With transition-state theory on optB88-vdW//r²SCAN+rVV10 (no better than guessing on published processes), we obtain for the initial uptake of tetrakis(dimethylamido)hafnium after the inhibitor 1,3-diisopropylimidazol-2-ylidene (100 Pa; a full layer wherever it stays) on bare W(110) vs. amorphous Si3N4 (4.3 nm⁻² NH2, 4.3 nm⁻² NH) (at 10 Pa precursor) (remark: r2SCAN+rVV10 missed its lab check on sticking probabilities; first steps on ideal surfaces, not a film's selectivity; one patch of a glass that a learned potential made; the slab has a lower form; this approach missed its lab check on selectivity; uptake on W(110) may be too high) a base-10 logarithm of the uptake rate on W(110) relative to Si3N4 at 150 °C of -3.0, a base-10 logarithm of the uptake rate on W(110) relative to Si3N4 at 250 °C of -2.8 and a base-10 logarithm of the uptake rate on W(110) relative to Si3N4 at 350 °C of -2.4.